compound & symmetry & system & functional & remark & formation energy E_f [eV] \\
\hline
AlAs & - & V(Al)⁰ center, 32-site supercell, μ_As at the As-rich limit & PBEsol+D3(BJ) & doubtful: it includes the strain energy of another functional's geometry & 3.65 \\
Ga₇InSe₈ & P3m1 & V(Se)⁰ center (site 1 of 8), 48-atom supercell, referenced to the pure elements & DFT-LDA & doubtful: it includes the strain energy of another functional's geometry & 3.18 \\
La₄MgOS₆ & P6₃mc & Mg(La)⁰ center (10-fold site), 24-atom supercell, referenced to the pure elements & DFT (r2SCAN) & - & 4.76 \\
Hf₂N₆NbTa₃ & P6̄m2 & Bᵢ⁰ center, 48-atom supercell, referenced to the pure elements & DFT (PBEsol) & - & 3.75 \\
ScGe2SbTe5 & P3m1 & neutral Te vacancy (next to 6 Ge), 36-atom cell, from the pure elements & rVV10 & - & 2.37 \\
CoSSb & P2₁3 & S(Co)⁰ center, 24-atom supercell, referenced to the pure elements & LAK & doubtful: it includes the strain energy of another functional's geometry & 2.38 \\
HfZrSe2Te2 & P2/m & neutral Hf-on-Zr antisite, 24-atom cell, from the pure elements & PET-OMat-S (machine-learned potential) & doubtful: it includes the strain energy of another functional's geometry & 0.15 \\
chalcopyrite AgInSe2 & I-42d & neutral Cu interstitial, 32-atom cell, from the pure elements & r2SCAN+D3(BJ) & doubtful: it includes the strain energy of another functional's geometry & 1.63 \\
W3MoS8 & Pmm2 & neutral S vacancy (site 3 of 4), 24-atom cell, from the pure elements & MACE-MPA-0+D3(BJ) (machine-learned potential) & - & 3.33 \\
FeMnP₂ & Pmn2₁ & P(Mn)⁰ center, 32-atom supercell, referenced to the pure elements & SevenNet-l3i5 (machine-learned potential) & - & 2.00 \\
MgO₅Zn₄ & Cm & V(O)⁰ center (site 1 of 5), 30-atom supercell, referenced to the pure elements & SevenNet-l3i5+D3(BJ) (machine-learned potential) & - & 4.05 \\
Pb₄Se₂SnTe₃ & Cm & V(Te)⁰ center (site 3 of 3), 30-atom supercell, referenced to the pure elements & DFT (PBEsol) & - & 2.04 \\
CdO₂Zn & P3m1 & Cd(Zn)⁰ center (site 2 of 2), 32-atom supercell, referenced to the pure elements & PET-OMat-S (machine-learned potential) & - & 0.80 \\
cubic BAs & F-43m & neutral As vacancy, 32-atom cell, As-rich & DFT (r2SCAN) & - & 5.91 \\
Zr4C3N & Pm-3m & neutral C vacancy, 32-atom cell, from the pure elements & MACE-MPA-0 (machine-learned potential) & - & 1.14 \\
GeSiTi & Fdd2 & V(Ge)⁰ center, 36-atom supercell, referenced to the pure elements & DFT (PBEsol) & - & 2.45 \\
HfSSe & P3m1 & neutral Se vacancy, 27-atom cell, from the pure elements & optB88-vdW & doubtful: it includes the strain energy of another functional's geometry & 3.59 \\
GeSi5N8 & R-3m & neutral H interstitial, 28-atom cell, from the pure elements & DFT (r2SCAN) & doubtful: it includes the strain energy of another functional's geometry & 3.65 \\
lautite (CuAsS) & Pnma & neutral Cu-on-S antisite, 24-atom cell, from the pure elements & revTPSS & doubtful: it includes the strain energy of another functional's geometry & 2.71 \\
MgSSeZn & P3m1 & V(Se)⁰ center (site 4 of 4), 48-atom supercell, referenced to the pure elements & DFT (PBE) & - & 3.42 \\
Mn2Pt3Ni3 & P4mm & neutral Ni-on-Mn antisite (next to 8 Ni and 4 Pt), 32-atom cell, from the pure elements & MACE-MPA-0 (machine-learned potential) & - & 0.92 \\
MnO₃Zr & R3̄ & Hᵢ⁰ center, 40-atom supercell, referenced to the pure elements & optB86b-vdW & doubtful: it includes the strain energy of another functional's geometry & 2.17 \\
Ge₇Pb & P3m1 & V(Ge)⁰ center (site 2 of 7), 32-site supercell, μ_Pb at the Pb-rich limit & DFT (PBE) & doubtful: it includes the strain energy of another functional's geometry & 1.31 \\
C & R3̄m & Liᵢ⁰ center, 36-atom supercell, referenced to the pure elements & optB86b-vdW & doubtful: it includes the strain energy of another functional's geometry & -0.64 \\
Fe2P-type Ni₂P & - & P(Ni)⁰ center (11-fold site), 27-site supercell, μ_Ni at the Ni-rich limit & LAK & doubtful: it includes the strain energy of another functional's geometry & 4.57 \\
GaAl2PAs2 & P3m1 & neutral P interstitial, 24-atom cell, from the pure elements & PBEsol+D3(BJ) & doubtful: it includes the strain energy of another functional's geometry & 2.72 \\
wurtzite CdTe & P6₃mc & Oᵢ⁰ center, 36-site supercell, μ_Te at the Te-rich limit & DFT (PBEsol) & - & -0.30 \\
Hf₃O₈Zr & P4̄2m & Hfᵢ⁰ center, 24-atom supercell, referenced to the pure elements & DFT (r2SCAN) & doubtful: it includes the strain energy of another functional's geometry & 3.98 \\
GaInN₄Sc₂ & Cmmm & V(Ga)⁰ center, 32-atom supercell, referenced to the pure elements & DFT (PBE) & - & 4.42 \\
CsCl-type HgMn & Pm3̄m & V(Hg)⁰ center, 32-site supercell, μ_Mn at the Mn-rich limit & DFT (PBE) & - & 1.49 \\
HfO₈Sn₃ & Pmmm & V(Sn)⁰ center (site 3 of 3), 24-atom supercell, referenced to the pure elements & DFT-LDA & doubtful: it includes the strain energy of another functional's geometry & 12.93 \\
AgAu₂I₈Li & P1̄ & V(Au)⁰ center (site 2 of 2), 24-atom supercell, referenced to the pure elements & PBEsol+D3(BJ) & doubtful: it includes the strain energy of another functional's geometry & 1.02 \\